Calculations on H diffusion along the Σ3 (112)[1-10] symmetric tilt grain boundary in fcc Ir with RPBE (remark: the same calculation in r2SCAN missed its lab check) yield an E_segr vs the solute in its ground-state site in bulk Ir (<0 = bound) of -0.61 eV.